When hcp Ru(10-10) after random deposition of 7.6 N atoms per nm² and a subsequent anneal (mean of 2 samples, cut with its top layer 0.78 Å above the next, 92 Å² surface cell) is calculated with DFT-r2SCAN, the mean Ru-N bond length between added atoms and substrate is 1.96 Å.